First-principles data

Task: estimate the HSE06@PBE result for a (100)-oriented ZnCd2S2Se surface (space group No. 119) (d_slab = 6.1 Å).
Answer: calculated direct gap E_g,dir 2.457 eV

Q: What does GGA-PBE give for a (100)-oriented Ti2LaKO6 surface (space group No. 121) (d_slab = 8.3 Å)?
A: The specific surface energy is 0.80 J m⁻².